Computed values

crystal & space group & theory & cell volume per atom [Å³ per atom] \\
\hline
HgMnCl2 & C2/m, monoclinic & GGA-PBEsol & 25 \\